Simulation summary

* thermal ALD of NiAl on Al-terminated NiAl(100) from Ni(CO)4, then AlH(CH3)2, doses: 10 Pa for 2 s then 100 Pa for 10 s, with 5 s purges: a mean-field microkinetic model on rev-vdW-DF2 (worse than guessing on published processes) (remark: this model missed its lab check; growth from the precursor alone may be false; the model has no sink for the precursor's carbon, so any that stays limits growth; saturation is unsure, as dense layers rebuild the surface; the cycles deposit an excess of the co-reactant's metal, with solid Al2O3 favoured; the co-reactant alone keeps depositing its own metal; the precursor alone deposits more if its residues can form a compound) net Al GPC at 300 °C 560000 atoms/nm², net Ni GPC at 300 °C 0.00 atoms/nm²
* thermal ALD of CuAl2 on Al/Cu-terminated θ-CuAl2(101) from Cu(hfac)2, then Al(C2H5)3, doses: 10 Pa for 2 s then 100 Pa for 10 s, with 5 s purges, hfac: hexafluoroacetylacetonate: a mean-field microkinetic model on optB88-vdW//rev-vdW-DF2 (worse than guessing on published processes) (remark: this model missed its lab check; the precursor already loosens a ligand as it lands; the model has no sink for the precursor's carbon, so any that stays limits growth; saturation is unsure, as dense layers rebuild the surface; no growth of CuAl2, with solid C favoured; that may be false, as this functional puts deposition too far uphill; the co-reactant alone keeps depositing its own metal) net Al GPC at 200 °C 0.00 atoms/nm², net Cu GPC at 200 °C 0.00 atoms/nm², net Al GPC at 300 °C 0.00 atoms/nm², net Cu GPC at 300 °C 0.00 atoms/nm², net Al GPC at 400 °C 0.00 atoms/nm², net Cu GPC at 400 °C 0.00 atoms/nm²